Q: What does binary-encounter-Bethe (BEB) theory on G0W0 levels//ωB97X-D3(BJ) give for gaseous AlF3(thf) (name: trifluoro(tetrahydrofuran)aluminium) (remark: not checked against measurements)?
A: The electron energy at the ionization cross section maximum is 93 eV.

Q: What does binary-encounter-Bethe (BEB) theory on G0W0 levels//ωB97X-D3(BJ) give for gaseous AsH2(OH) (name: hydroxyarsine) (remark: not checked against measurements)?
A: The electron energy at the ionization cross section maximum is 71 eV.

Task: estimate the binary-encounter-Bethe (BEB) theory on G0W0 levels//ωB97X-D3(BJ) result for gaseous PH2(CF3) (name: (trifluoromethyl)phosphine) (remark: not checked against measurements).
Answer: electron energy at the ionization cross section maximum 95 eV

Q: What does binary-encounter-Bethe (BEB) theory on G0W0 levels//ωB97X-D3(BJ) give for gaseous AlMe(vinyl) (name: methyl(vinyl)aluminium) (remark: not checked against measurements)?
A: The electron energy at the ionization cross section maximum is 63 eV.

Task: estimate the binary-encounter-Bethe (BEB) theory on G0W0 levels//ωB97X-D3(BJ) result for gaseous TeO2F2 (name: difluorodioxotellurium) (remark: not checked against measurements).
Answer: electron energy at the ionization cross section maximum 101 eV

Task: estimate the binary-encounter-Bethe (BEB) theory on G0W0 levels//ωB97X-D3(BJ) result for gaseous SbOF (name: fluorooxoantimony) (remark: not checked against measurements).
Answer: electron energy at the ionization cross section maximum 85 eV

Task: estimate the binary-encounter-Bethe (BEB) theory on G0W0 levels//ωB97X-D3(BJ) result for gaseous Zn(EtCp)2 (name: bis(ethylcyclopentadienyl)zinc) (remark: not checked against measurements).
Answer: electron energy at the ionization cross section maximum 74 eV

Task: estimate the binary-encounter-Bethe (BEB) theory on G0W0 levels//ωB97X-D3(BJ) result for gaseous c-C4F8O (name: octafluorotetrahydrofuran) (remark: not checked against measurements).
Answer: electron energy at the ionization cross section maximum 118 eV

Task: estimate the binary-encounter-Bethe (BEB) theory on G0W0 levels//ωB97X-D3(BJ) result for gaseous B(NMe3) (name: (trimethylamine)boron) (remark: not checked against measurements).
Answer: electron energy at the ionization cross section maximum 67 eV

Task: estimate the binary-encounter-Bethe (BEB) theory on G0W0 levels//ωB97X-D3(BJ) result for gaseous PMe2(OiPr) (name: isopropoxydimethylphosphine) (remark: not checked against measurements).
Answer: electron energy at the ionization cross section maximum 72 eV

Task: estimate the binary-encounter-Bethe (BEB) theory on G0W0 levels//ωB97X-D3(BJ) result for gaseous Al(GeH3)Cl2 (name: dichloro(germyl)aluminium) (remark: not checked against measurements).
Answer: electron energy at the ionization cross section maximum 62 eV

Q: What does binary-encounter-Bethe (BEB) theory on G0W0 levels//ωB97X-D3(BJ) give for gaseous Si(CH2SiMe3)(OMe)3 (name: trimethoxy(trimethylsilylmethyl)silane) (remark: not checked against measurements)?
A: The electron energy at the ionization cross section maximum is 75 eV.

Q: What does binary-encounter-Bethe (BEB) theory on G0W0 levels//ωB97X-D3(BJ) give for gaseous Me2S (name: dimethyl sulfide) (remark: not checked against measurements)?
A: The electron energy at the ionization cross section maximum is 67 eV.

Q: What does binary-encounter-Bethe (BEB) theory on G0W0 levels//ωB97X-D3(BJ) give for gaseous BH(CO) (name: carbonylhydridoboron) (remark: not checked against measurements)?
A: The electron energy at the ionization cross section maximum is 80 eV.

Q: What does binary-encounter-Bethe (BEB) theory on G0W0 levels//ωB97X-D3(BJ) give for gaseous BCl2(NEtMe) (name: dichloro(ethylmethylamino)borane) (remark: not checked against measurements)?
A: The electron energy at the ionization cross section maximum is 72 eV.

Task: estimate the binary-encounter-Bethe (BEB) theory on G0W0 levels//ωB97X-D3(BJ) result for gaseous GaH2(SMe) (name: dihydrido(methanethiolato)gallium) (remark: not checked against measurements).
Answer: electron energy at the ionization cross section maximum 66 eV

Q: What does binary-encounter-Bethe (BEB) theory on G0W0 levels//ωB97X-D3(BJ) give for gaseous AlF (name: aluminium monofluoride) (remark: not checked against measurements)?
A: The electron energy at the ionization cross section maximum is 69 eV.

Task: estimate the binary-encounter-Bethe (BEB) theory on G0W0 levels//ωB97X-D3(BJ) result for gaseous InCl2(NEt2) (name: dichloro(diethylamido)indium) (remark: not checked against measurements).
Answer: electron energy at the ionization cross section maximum 74 eV

Q: What does binary-encounter-Bethe (BEB) theory on G0W0 levels//ωB97X-D3(BJ) give for gaseous GaFI2 (name: fluorodiiodogallium) (remark: not checked against measurements)?
A: The electron energy at the ionization cross section maximum is 65 eV.

Task: estimate the binary-encounter-Bethe (BEB) theory on G0W0 levels//ωB97X-D3(BJ) result for gaseous NH2Cl (name: chloroamine) (remark: not checked against measurements).
Answer: electron energy at the ionization cross section maximum 74 eV

Q: What does binary-encounter-Bethe (BEB) theory on G0W0 levels//ωB97X-D3(BJ) give for gaseous SeMe(CF3) (name: methyl(trifluoromethyl)selenium) (remark: not checked against measurements)?
A: The electron energy at the ionization cross section maximum is 88 eV.

Q: What does binary-encounter-Bethe (BEB) theory on G0W0 levels//ωB97X-D3(BJ) give for gaseous SiCpH3 (name: (cyclopentadienyl)silane) (remark: not checked against measurements)?
A: The electron energy at the ionization cross section maximum is 68 eV.

Q: What does binary-encounter-Bethe (BEB) theory on G0W0 levels//ωB97X-D3(BJ) give for gaseous SnCl3 (name: tin trichloride) (remark: not checked against measurements)?
A: The electron energy at the ionization cross section maximum is 64 eV.

Task: estimate the binary-encounter-Bethe (BEB) theory on G0W0 levels//ωB97X-D3(BJ) result for gaseous AsMe2(OtBu) (name: (tert-butoxy)dimethylarsine) (remark: not checked against measurements).
Answer: electron energy at the ionization cross section maximum 72 eV

Q: What does binary-encounter-Bethe (BEB) theory on G0W0 levels//ωB97X-D3(BJ) give for gaseous SnH3(NHMe) (name: trihydrido(methylamido)tin) (remark: not checked against measurements)?
A: The electron energy at the ionization cross section maximum is 66 eV.

Task: estimate the binary-encounter-Bethe (BEB) theory on G0W0 levels//ωB97X-D3(BJ) result for gaseous GaMe2(SiCl3) (name: dimethyl(trichlorosilyl)gallium) (remark: not checked against measurements).
Answer: electron energy at the ionization cross section maximum 69 eV